First-principles data

According to r2SCAN, M'-YTaO4 in P2/c has a r2SCAN-calculated ε_inf of 4.30.
According to r2SCAN, TiSi31C32 in P-43m has a r2SCAN-calculated ε_inf of 6.90.
At the r2SCAN level, KSb(PO4)2 in R-3 shows a r2SCAN-calculated ε_inf of 2.63.
According to r2SCAN, W3TeS5 in C2/m has a r2SCAN-calculated ε_inf of 11.22.
At the r2SCAN level, Zn2TiO4 in R-3 shows a r2SCAN-calculated ε_inf of 3.55.
According to r2SCAN, PbSnF4 in P4/mmm has a r2SCAN-calculated ε_inf of 3.42.
At the r2SCAN level, CaTh4(AsO4)6 in I-4m2 shows a r2SCAN-calculated ε_inf of 3.43.
At the r2SCAN level, ZnBe3Te4 in Pmn21 shows a r2SCAN-calculated ε_inf of 7.09.
At the r2SCAN level, ZnAl2As2Te in Cmc21 shows a r2SCAN-calculated ε_inf of 8.23.
According to r2SCAN, Zn2Sb(BO3)3 in P-3c1 has a r2SCAN-calculated ε_inf of 3.47.
At the r2SCAN level, LiCaP in Pnma shows a r2SCAN-calculated ε_inf of 7.28.
At the r2SCAN level, InB3P4 in I-42m shows a r2SCAN-calculated ε_inf of 10.50.